- AlIn3O6 (space group R3, #146): PBE (remark: without LO-TO splitting) highest zone-center phonon frequency 607 cm-1
- As3SbSeTe5 (space group Cm, #8): PET-OMAD-S (machine-learned potential) (remark: without LO-TO splitting) highest zone-center phonon frequency 188 cm-1
- BaNi2AsP (space group I4mm): MACE-MPA-0 (machine-learned potential) (remark: without LO-TO splitting) highest zone-center phonon frequency 283 cm-1
- 2H-GaS, -0.75% (0001) biaxial strain: PBE+D3(BJ) (remark: without LO-TO splitting) highest zone-center phonon frequency 364 cm-1; vs measured: unstrained GaS (β, P63/mmc): highest zone-centre phonon = 360.6 cm⁻¹ (single crystal, 298 K, A1g, highest Raman-active mode, Raman scattering)
- In3GaAs2Sb2 (space group R3m): PET-OMat-S (machine-learned potential) (remark: without LO-TO splitting) highest zone-center phonon frequency 203 cm-1
- Al4PAs3 (space group P3m1, #156): PBE (remark: without LO-TO splitting) highest zone-center phonon frequency 421 cm-1
- Ru3Rh (space group P-6m2): PBEsol (remark: without LO-TO splitting) highest zone-center phonon frequency 269 cm-1
- PbLiH3 (space group Pm-3m, #221): PBE (remark: without LO-TO splitting) highest zone-center phonon frequency 1033 cm-1
- Ge2Si (space group Imm2, #44), external pressure of 4 GPa: GFN1-xTB (tight binding) (remark: without LO-TO splitting) highest zone-center phonon frequency 355 cm-1
- ZnHgMg2S4 (space group Cm, #8): PET-OMat-S (machine-learned potential) (remark: without LO-TO splitting) highest zone-center phonon frequency 347 cm-1
- Nb2TaP3 (space group P-6m2, #187): PET-OMat-S (machine-learned potential) (remark: without LO-TO splitting) highest zone-center phonon frequency 394 cm-1
- Mo2ZrO8 (space group P-3m1, #164), -0.75% (0001) biaxial strain: PBE+D3(BJ) (remark: without LO-TO splitting) highest zone-center phonon frequency 993 cm-1
- GaInSSe (space group P-6m2, #187), external pressure of 2 GPa: PBE+D3(BJ) (remark: without LO-TO splitting) highest zone-center phonon frequency 339 cm-1
- Ga2InYO6 (space group R3, #146): MACE-MPA-0 (machine-learned potential) (remark: without LO-TO splitting) highest zone-center phonon frequency 613 cm-1
- ThCr2Si2-type Pd2LaAs2: r2SCAN (remark: without LO-TO splitting) highest zone-center phonon frequency 229 cm-1
- CuLaOS (space group P4/nmm, #129), uniaxially strained by +3% along [110], zero transverse strain: PBEsol (remark: without LO-TO splitting) highest zone-center phonon frequency 460 cm-1